Computed values

HSE06 hybrid DFT predicts that the aluminum-lanthanum pair (Al_Zr–La_Zr) in monoclinic ZrO₂ (charge -1, spin 1/2, about C1 symmetry, nucleus: Zr with 7 O at 2.02 to 2.34 Å, 3.62 Å from the atom with the most spin) (remark: this charge is never the stable one) has a quadrupole coupling eQVzz/h of ⁹¹Zr of -28.7 MHz, a field-gradient asymmetry η of 0.08, a net spin on the atom (in its Voronoi cell) of -0.002 electrons, a net s spin on the atom (in its PAW sphere) of -0.001 electrons and a net d spin on the atom (in its PAW sphere) of -0.002 electrons.
PBEsol on HSE06 geometries gives La on Hf's site next to Mg on Hf's site in HfZrO4 (space group Pc) (polar orthorhombic phase, Hf and Zr in alternate (001) planes, charge 0, spin 1/2, about C1 symmetry, nucleus: Zr with 7 O at 2.05 to 2.27 Å, 2.09 Å from the atom with the most spin) (remark: a lower, rearranged state exists) a quadrupole coupling eQVzz/h of ⁹¹Zr of 25.9 MHz and a net spin on the atom (in its Voronoi cell) of -0.010 electrons.